First-principles data

Calculations on the (10-10) surface of NaTl2CrCl6 [P-3m1] (11.9 Å film) with hybrid DFT (HSE06) yield a surface energy σ of 0.06 J/m^2.
Calculations on a substitutional Rh impurity in fcc metallic silver (1 out of 27) with DFT (r2SCAN) (remark: doubtful) yield a near-Fermi-level density of states (DOS, window half-width ≈ 0.4 eV) of 0.252 states/eV per atom.
With DFT (LDA), we obtain for a neutral Si-on-C antisite (next to 3 Mo and 3 Ti) in Ti2MoC2Si [P63mc] (48-atom cell, from the pure elements) (remark: doubtful: it includes the strain energy of another functional's geometry) a defect formation energy of 2.41 eV.
With r²SCAN+SOC, we obtain for Ir-site Ru in tetragonal AlIr₂Ti [I4/mmm, no. 139] (1 out of 16) an energy of substitution of 0.25 eV.
Calculations on a neutral As vacancy (site 1 of 2) in MnHfAs2O8 [I-4m2] (36-atom cell, from the pure elements) with r²SCAN+rVV10 (remark: not the ground state) yield a defect formation energy of 6.36 eV.
Calculations on a neutral Pt vacancy in tetragonal PtIrW₂ [P4/mmm, no. 123] (36-atom supercell) with DFT (r2SCAN) yield a mean radial displacement of the defect's first coordination shell (positive outward) of -0.044 Å and a maximum host-atom displacement of 0.051 Å.
With r²SCAN+D3(BJ), we obtain for monoclinic Ni₂SSe₃ [C2/m, no. 12] a volume per atom of 17.2 Å³/atom.
Calculations on Hf substituting for Ti in Zr2TiSiO8 [Cmm2] (1 in 4) with DFT (r2SCAN) yield a calculated maximum gap around the Fermi energy of 2.633 eV and a calculated energy gap between occupied and unoccupied states of 2.633 eV.